First-principles data

| Formula | Symmetry | System | Theory | Remark | Result |
|---|---|---|---|---|---|
| (110) PtRhW surface | I4mm | 9.7 Å slab | DFT (r2SCAN) | - | electronic density of states near the Fermi level (within about 0.2 eV) 0.990 states/eV per atom |
| Al5Ba3 | P6_3/mmc | aluminum-site germanium (GeAl) (3-fold site), on 1 of 20 sublattice sites | DFT (r2SCAN) | - | electronic density of states near the Fermi level (within about 0.4 eV) 0.404 states/eV per atom |
| BeS3Zn2 | Imm2 | - | DFT (PBEsol) | without LO-TO splitting | maximum zone-center phonon frequency (no LO-TO splitting) 545 1/cm |
| Cl2CoO2Sr2 | I4/mmm | - | r2SCAN+rVV10 | - | electronic density of states near the Fermi level (within about 0.4 eV) 0.100 states/eV per atom; spin polarization around the Fermi energy -41.32 %; highest spin magnetic moment among all atomic sites 2.413 μB |